formula & case & functional & remark & result \\
\hline
amorphous Si₃N₄ film surface with NH₂ and NH site densities of 4.3 and 4.3 nm⁻², respectively & reaction N-H* + HfCl4 → N-HfCl3* + HCl at a full inhibitor layer of hexafluoroacetylacetone (enol) (bound by Hhfac + NH2* → C5HO2F6* + NH3; 1.7 per nm²), 1.16 nm² cell, gas at 10 Pa & transition-state theory on HSE06-D3(BJ)//r2SCAN+rVV10 & not checked against measurements; its edge-sharing tetrahedra may be unusually reactive; one patch of a glass that a learned potential made; the slab has a lower form; with estimated vibrations & Arrhenius activation energy referenced to the adsorbed state at 250 °C 1.75 eV; log10(k/s⁻¹) from the adsorbed state at 250 °C -3.7; common logarithm of the rate coefficient for the reverse process (per second) at 250 °C 9.5; decadic logarithm of the reaction probability per incident molecule at 250 °C -14.4 \\
amorphous Al₂O₃ with 7.2 OH per 100 Å² of surface & reaction [C5H7O2]* + Mo(CO)6 → [C5H7O2]Mo(CO)5* + CO at a full inhibitor layer of acetylacetone (enol) (bound by Hacac + OH* → C5H7O2* + H2O; 3.6 per nm²), less one molecule per cell,, 1.11 nm² cell, gas at 10 Pa & transition-state theory on rev-vdW-DF2//r2SCAN+rVV10 & not checked against measurements; one patch of a glass that a learned potential made; the slab has a lower form; with estimated vibrations & Arrhenius activation energy referenced to the adsorbed state at 250 °C 1.23 eV; log10(k/s⁻¹) from the adsorbed state at 250 °C 1.5; common logarithm of the rate coefficient for the reverse process (per second) at 250 °C 8.1; decadic logarithm of the reaction probability per incident molecule at 250 °C -12.4 \\
amorphous HfO₂ with 6.7 OH per 100 Å² of surface & reaction [C4H9S]* + HfCp2Cl2 → Cl* + [C4H9S]Hf(C5H5)2Cl (HfCp2Cl2 = dichlorobis(cyclopentadienyl)hafnium) at a full inhibitor layer of butanethiol (bound by BuSH + OH* → C4H9S* + H2O; 3.3 per nm²), 1.19 nm² cell, gas at 10 Pa & transition-state theory on r2SCAN+rVV10 & not checked against measurements; an unconfirmed saddle; one patch of a glass that a learned potential made; with estimated vibrations & Arrhenius activation energy referenced to the adsorbed state at 250 °C 0.87 eV; log10 of the attempt frequency for reaction from the adsorbed state in s⁻¹ at 250 °C 11.4; log10(k/s⁻¹) from the adsorbed state at 250 °C 3.0; common logarithm of the rate coefficient for the reverse process (per second) at 250 °C 9.3; decadic logarithm of the reaction probability per incident molecule at 250 °C -7.7 \\
pristine W(110) & reaction Mo(NMe2)4 → C8H23MoN4* + H* (by C-H scission; Mo(NMe2)4 = tetrakis(dimethylamido)molybdenum) at a full inhibitor layer of acetic acid (bound by AcOH → C2H3O2* + ½ H2; 7.4 per nm²), 1.48 nm² cell, gas at 10 Pa & transition-state theory on r2SCAN+rVV10 & not checked against measurements; from a constrained structure, not a true saddle; the inhibitors move aside, over an unknown barrier; with estimated vibrations & Arrhenius activation energy referenced to the adsorbed state at 250 °C 4.55 eV; log10 of the attempt frequency for reaction from the adsorbed state in s⁻¹ at 250 °C 8.6; log10(k/s⁻¹) from the adsorbed state at 250 °C -35.2; decadic logarithm of the reaction probability per incident molecule at 250 °C -49.7 \\
pristine Cu(111) & reaction C2H3O2* + H2 → AcOH + H* at a full inhibitor layer of acetic acid (bound by AcOH → C2H3O2* + ½ H2; 6.7 per nm²), 1.48 nm² cell, gas at 10 Pa & transition-state theory on r2SCAN+rVV10 & this method missed its lab check on layers' densities and losses; a higher saddle may lie on the way; other bonds change too & Arrhenius activation energy referenced to the adsorbed state at 250 °C 0.68 eV; log10 of the attempt frequency for reaction from the adsorbed state in s⁻¹ at 250 °C 11.6; log10(k/s⁻¹) from the adsorbed state at 250 °C 5.1; common logarithm of the rate coefficient for the reverse process (per second) at 250 °C 8.3; decadic logarithm of the reaction probability per incident molecule at 250 °C -9.6 \\
clean TiN(100) surface & reaction [C4H4N]* + Ru(tmm)(CO)3 → [C4H4N]Ru(tmm)(CO)2* + CO (Ru(tmm)(CO)3 = tricarbonyl(trimethylenemethane)ruthenium) at a full inhibitor layer of pyrrole (bound by pyrrole → C4H4N* + ½ H2; 3.9 per nm²), 1.78 nm² cell, gas at 10 Pa & transition-state theory on optB88-vdW//r2SCAN+rVV10 & not checked against measurements; a higher saddle may lie on the way; from a constrained structure, not a true saddle; with estimated vibrations & Arrhenius activation energy referenced to the adsorbed state at 250 °C 2.57 eV; log10(k/s⁻¹) from the adsorbed state at 250 °C -11.7; decadic logarithm of the reaction probability per incident molecule at 250 °C -20.3 \\
(0001)-oriented Ru with a (2×2) superstructure of hcp-bound O (one O per four surface Ru atoms) & reaction Hf(NEtMe)4 → C12H31HfN4* + H* (by C-H scission, on the surface's metal atoms; Hf(NEtMe)4 = tetrakis(ethylmethylamido)hafnium), 1.01 nm² cell, gas at 10 Pa & transition-state theory on optB88-vdW//r2SCAN+rVV10 & r2SCAN+rVV10 missed its lab check on sticking probabilities; crowded by its periodic images; with estimated vibrations & Arrhenius activation energy referenced to the adsorbed state at 250 °C 0.26 eV; log10(k/s⁻¹) from the adsorbed state at 250 °C 11.7; common logarithm of the rate coefficient for the reverse process (per second) at 250 °C 12.7; decadic logarithm of the reaction probability per incident molecule at 250 °C 0.0 \\
SiOCH, modeled as methylated amorphous SiO₂ with 2.8 Si-CH₃ and 1.4 OH per nm² & reaction O-H* + CoCp2 → O-Co(C5H5)* + CpH (CoCp2 = bis(cyclopentadienyl)cobalt) at a full inhibitor layer of (dimethylamino)trimethylsilane (bound by SiMe3(NMe2) + H* → SiC3H9* + C2H7N; 0.7 per nm²), 1.45 nm² cell, gas at 10 Pa & transition-state theory on HSE06-D3(BJ)//r2SCAN+rVV10 & not checked against measurements; one patch of a glass that a learned potential made; the slab may have a lower form; with estimated vibrations & Arrhenius activation energy referenced to the adsorbed state at 250 °C 1.68 eV; log10(k/s⁻¹) from the adsorbed state at 250 °C -4.2; common logarithm of the rate coefficient for the reverse process (per second) at 250 °C 8.1; decadic logarithm of the reaction probability per incident molecule at 250 °C -15.0 \\
clean TiSi₂(001) with the C54 structure & reaction Hf(NMe2)4 → C8H23HfN4* + H* (by C-H scission; Hf(NMe2)4 = tetrakis(dimethylamido)hafnium) at a full inhibitor layer of 3-hexyne (bound by hexyne → C6H9* + H*; 2.6 per nm²), 1.57 nm² cell, gas at 10 Pa & transition-state theory on rev-vdW-DF2//r2SCAN+rVV10 & not checked against measurements; the slab has a lower form; with estimated vibrations & Arrhenius activation energy referenced to the adsorbed state at 250 °C 1.57 eV; log10(k/s⁻¹) from the adsorbed state at 250 °C -7.0; decadic logarithm of the reaction probability per incident molecule at 250 °C -22.0 \\
Si(100)-(2×1), with one H on each dimer atom & reaction Si-H* + Si2Cl6 → Si-Cl* + SiH(SiCl3)Cl2, 1.18 nm² cell, gas at 10 Pa & transition-state theory on optB88-vdW//r2SCAN+rVV10 & r2SCAN+rVV10 missed its lab check on sticking probabilities & Arrhenius activation energy referenced to the adsorbed state at 250 °C 1.39 eV; log10(k/s⁻¹) from the adsorbed state at 250 °C -0.7; common logarithm of the rate coefficient for the reverse process (per second) at 250 °C -0.1; decadic logarithm of the reaction probability per incident molecule at 250 °C -12.7 \\
amorphous MoO3 with 4.1 OH per nm² (a model of molybdenum's native oxide) & reaction O-H* + SiMe3(NMe2) → O-SiMe3* + HNMe2 (SiMe3(NMe2) = (dimethylamino)trimethylsilane), 1.46 nm² cell, gas at 10 Pa & transition-state theory on HSE06-D3(BJ)//r2SCAN+rVV10 & r2SCAN+rVV10 missed its lab check on sticking probabilities; a lower, reacted state exists; an electron probably moves on adsorption; from a constrained structure, not a true saddle; one patch of a glass that a learned potential made; the adsorbed molecule is an ion; with estimated vibrations & Arrhenius activation energy referenced to the adsorbed state at 250 °C 0.37 eV; log10(k/s⁻¹) from the adsorbed state at 250 °C 7.1 \\
Cu₂O(100) with 5.6 bridging OH/nm² (model of native copper oxide) & reaction O-H* + Mo(cht)(CO)3 → O-Mo(CO)3(cht·H)* (Mo(cht)(CO)3 = tricarbonyl(cycloheptatriene)molybdenum), 1.43 nm² cell, gas at 10 Pa & transition-state theory on HSE06-D3(BJ)//r2SCAN+rVV10 & r2SCAN+rVV10 missed its lab check on sticking probabilities; a higher saddle may lie on the way; with estimated vibrations & Arrhenius activation energy referenced to the adsorbed state at 250 °C 0.87 eV; log10(k/s⁻¹) from the adsorbed state at 250 °C 3.4; common logarithm of the rate coefficient for the reverse process (per second) at 250 °C 9.7; log10 of the one-way (forward) rate per site in s⁻¹ at 250 °C, with no reverse reaction -1.1 \\